Computed values

Within GGA-PBEsol, NbRh (P4/mmm) (+3.6% shear strain between [100] and [001]) is found to have a min. optical phonon freq. at Γ (imag. as negative) of 152.0 1/cm. Within SCAN+rVV10, rhombohedral Cd4 Te7 Zn3 (R3m) is found to have a calculated minimum direct energy gap of 0.938 eV. rhombohedral Ba2 Hg1 O3 (R-3m) was studied in PET-OMat-S+D3(BJ) (machine-learned potential) (remark: without LO-TO splitting), where its highest optical phonon frequency at Γ equals 635 1/cm. Within BEEF-vdW, hexagonal Ag1 Ge1 Y1 (P63mc) is found to have a near-Fermi-level density of states (DOS, window half-width ≈ 0.2 eV) of 0.149 states/eV per atom.